With PBEsol+D3(BJ), we obtain for MgHgSnPbP4 (I-4) a ΔE_mix vs. I-4 MgHgSn2P4 and I-4 MgHgPb2P4 of 0.255 meV atom⁻¹.